Simulation summary

At the r²SCAN level, Y5Rh2Ge (yttrium rhodium germanide) [I4/mcm, #140] shows an electrons outside the atoms per formula unit of 0.08.
At the r²SCAN level, intermetallic Ag7Au2 [P-31m, #162] shows a field gradient Vzz (Au) of 4.81 ×10²¹ V/m², a field gradient's asymmetry (Au) of 0.00, a quadrupole coupling size (Au) of 63.6 MHz and a highest NQR line (Au) of 31.8 MHz.
According to r²SCAN, Sr2V2O7 [C2/m] (at 300 K) has a frequency below which heat is carried (50%) of 58 cm-1.
According to r²SCAN+SOC, LaAuSb (lanthanum gold antimonide) [P6_3/mmc, #194] (remark: The undoped crystal's own electrons and holes change the coefficient by 10 μV/K or more up to 10²⁰ per cm³ at 300 K, up to 10²⁰ at 600 K and up to 10²⁰ at 900 K, and the second set's often at heavier doping and lower temperature too. Those values, of which some even have their sign reversed, hang on the overlap, and on giving electrons and holes the same relaxation time. r2SCAN can close a real gap) has a undoped Seebeck coefficient (a, 300 K) of 37 μV/K, a undoped Seebeck coefficient (a, 600 K) of 17 μV/K, a undoped Seebeck coefficient (a, 900 K) of 1 μV/K and a undoped Seebeck coefficient (c, 600 K) of -2 μV/K.
At the r²SCAN+SOC level, SrMnSbF [P4/nmm, #129] shows an orbital moments (spins along c, Mn) of 0.033 μB and an orbital moments (spins along a, Mn) of 0.027 μB.
At the r²SCAN+rVV10 level, calcium titanate (001) (Pnma) on cadmium telluride (110) (F-43m) shows an interface dipole of -0.75 eV.
At the r²SCAN level, tau-Ni21B6Sb2 shows a Curie temperature of 85 K, a mean field temperature of 103 K, a Curie Weiss temperature of 103 K, a spin wave stiffness of 406 meV Å² and an exchange stiffness of 0.76 pJ/m.
At the r²SCAN level, intermetallic NiRh3Ir3 [P6_3/m, #176] shows a Curie Weiss temperature of 142 K.
At the r²SCAN level, Ba2FeO4 (barium iron oxide) [I4/mmm, #139] shows a Curie Weiss temperature of 514 K.
At the r²SCAN+rVV10 level, intermetallic LaAuBi [C2/m, #12] shows a field gradient Vzz (Au) of 19.7 ×10²¹ V/m² and a field gradient's asymmetry (Au) of 0.23.
According to r²SCAN+rVV10, Sr4PaN4 (strontium protactinium nitride) [C2/m, #12] has a mean electron mass of 3.40 m_e.
At the HSE level, Ra2AmTaO6 (radium americium tantalum oxide) [R-3, #148] shows a theoretical least direct gap of 3.20 eV.
At the r²SCAN+SOC level, intermetallic Zr6NiZn5 [Immm, #71] shows a magnetic anisotropy constant of 0.025 MJ/m³ and a magnetic anisotropy energy of 0.034 meV per magnetic atom.
At the r²SCAN level, intermetallic Ni2Pt2Cu3 [C2/m, #12] shows a field gradient's asymmetry (Ni) of 0.39, a field gradient Vzz (Pt) of 4.34 ×10²¹ V/m² and a field gradient's asymmetry (Pt) of 0.80.
According to HSE, Ca4PS2 [Cmcm, #63] has a theoretical band gap of 0.73 eV.
At the HSE level, N incorporated on the O sublattice next to Mg incorporated on the Al sublattice in rhombohedral perovskite lanthanum aluminum oxide (remark: shallow levels aren't counted) shows a highest stable charge of 4 e and a lowest stable charge of -2 e.
At the r²SCAN+rVV10 with HSE06 band edges level, R3m InSe(0001) on Pnma BaCu2S2(101) shows a valence offset (film less substrate) of -0.91 eV and a conduction offset (film less substrate) of -1.82 eV.
At the r²SCAN with HSE06 band edges level, Nb incorporated on the Hf sublattice in Ca2HfZrO6 (calcium hafnium zirconium oxide) [P2_1/c, #14] (remark: further charges may be stable) shows a zero phonon line (hole capture at charge 0) of 4.57 eV, a relaxation energy (hole capture at charge 0) of 1.01 eV, a mean phonon energy (hole capture at charge 0) of 83 meV, an emission peak if radiative (hole capture at charge 0) of 3.56 eV and an emission width at 300 K (hole capture at charge 0) of 0.71 eV.
At the r²SCAN level, the 193Ir Mössbauer spectrum of intermetallic HfTaIr2 [P4/mmm, #123] shows a quadrupole splitting (Ir) of -0.81 mm/s, a field gradient Vzz (Ir) of -5.23 ×10²¹ V/m² and a field gradient's asymmetry (Ir) of 0.00.
At the r²SCAN level, the 197Au Mössbauer spectrum of intermetallic Pd2AuGa [P4/mmm, #123] shows a quadrupole splitting (Au) of 0.04 mm/s, a field gradient Vzz (Au) of 0.38 ×10²¹ V/m² and a field gradient's asymmetry (Au) of 0.00.
According to r²SCAN shifted to the HSE06 gap, AgCu4F7 [Imm2] has a direct absorption at 589 nm of 7.9 per μm.
According to r²SCAN+rVV10, a silver(111) coating on γ-LiAlO2-type lithium aluminate (100) has a spacing of 2.30 Å.
According to r²SCAN, Ba8SrIn4N [I4/m] has a field gradient Vzz (Sr) of -4.82 ×10²¹ V/m², a field gradient's asymmetry (Sr) of 0.00, a quadrupole coupling size (Sr) of 35.6 MHz, a highest NQR line (Sr) of 5.93 MHz, a field gradient Vzz (In) of 2.97 ×10²¹ V/m² and a field gradient's asymmetry (In) of 0.00.
At the r²SCAN level, CaNiAuSi2 (calcium nickel gold silicide) [I-4m2, #119] shows a field gradient Vzz (Au) of 1.69 ×10²¹ V/m², a field gradient's asymmetry (Au) of 0.00, a quadrupole coupling size (Au) of 22.4 MHz and a highest NQR line (Au) of 11.2 MHz.
According to HSE, Tl3La2PmS6 (thallium lanthanum promethium sulfide) [C2/m, #12] (remark: 4f levels left out) has a theoretical band gap with spin-orbit coupling of 2.42 eV and a theoretical least direct gap with spin-orbit coupling of 2.68 eV.
At the r²SCAN level, Y3IrPt2In2Sn [Amm2, #38] shows a field gradient Vzz (Ir) of 17.9 ×10²¹ V/m², a field gradient's asymmetry (Ir) of 0.03, a quadrupole coupling size (Ir) of 354 MHz, a highest NQR line (Ir) of 177 MHz, a field gradient Vzz (Pt) of 39.3 ×10²¹ V/m² and a field gradient's asymmetry (Pt) of 0.14.
At the r²SCAN level, Ni4PtCu15 [P4/mmm] shows a field gradient Vzz (Pt) of -0.99 ×10²¹ V/m² and a field gradient's asymmetry (Pt) of 0.00.
At the r²SCAN shifted to the HSE06 gap level, SrRhSbO6 [P312] shows a direct absorption at 589 nm of 22 per μm.
At the r²SCAN level, CaAu2Ga [Pnma] shows a quadrupole coupling size (Au) of 326 MHz and a highest NQR line (Au) of 169 MHz.
At the r²SCAN+SOC level, VMnFe4Si2 (vanadium manganese iron silicide) [R-3m, #166] shows a magnetic anisotropy constant of 0.11 MJ/m³, a magnetic anisotropy energy of 0.020 meV per magnetic atom, a magnetic anisotropy field of 0.51 T, a magnetic hardness parameter of 0.69 and a bound on the energy product of 58 kJ/m³.
At the r²SCAN level, Hf2Fe2Si2C [C2/m, #12] shows an elastic constant (C46) of -1.6 GPa.
According to r²SCAN, Ag2HgGeS4 [I-42m] has a field gradient Vzz (Hg) of 16.1 ×10²¹ V/m², a field gradient's asymmetry (Hg) of 0.00, a quadrupole coupling size (Hg) of 151 MHz and a highest NQR line (Hg) of 75.5 MHz.